## LaVO4 (space group I4_1/a)
G₀W₀@r2SCAN (with r2SCAN's spin-orbit coupling added) results
minimum vertical band gap from one-shot GW with spin-orbit coupling: 5.23 eV
theoretical E_g,dir − E_g (G0W0+SOC): 0.11 eV

## PrOs2 (space group P63/mmc)
HSE06 results
remark: 4f levels left out
theoretical energy gap: 0.00 eV

## Zr7Sn16TcO47F (space group Cm)
HSE06 results
theoretical energy gap: 2.38 eV

## Li12SbAs3 (space group Pm-3m)
HSE06 results
net spin moment: 0.00 μB per atom

## Rh3Ge2 (space group P-3m1), (01-12) surface
r2SCAN results
workfunction: 4.77 eV

## Li2InBS4 (space group Pc)
a calculation of effective masses (r2SCAN on HSE06's structure, without spin-orbit coupling) results
electron DOS mass: 0.80 m₀
valence-band DOS effective mass: 1.50 m₀
⟨m_h*⟩: 1.24 m₀
minimum interband spacing to the next-higher band over near-edge electron states: 0.22 eV
electron effective mass in the lightest direction: 0.59 m₀
m*_e along the heaviest axis: 0.95 m₀

## SrSn2Se5 (space group Cmcm)
r2SCAN+rVV10 results
shear modulus μ: 22 GPa
tensile modulus: 56 GPa

## Mg7Be15In2Te24 (space group P1)
HSEsol results
crystallographic density D_x: 4.79 g/cm^3